Calculated properties

Crystal  Symmetry  Theory  Density [g/cm³]  Mean distance to the nearest neighbour [Å]  Lattice constant a [Å]  Mean distance from Sb to its 4 nearest neighbours [Å]  Mean distance from Bi to its 4 nearest neighbours [Å]
BiPt4Sc4Sb3  P-43m, No. 215  r2SCAN  9.765  2.750  6.390  2.750  2.819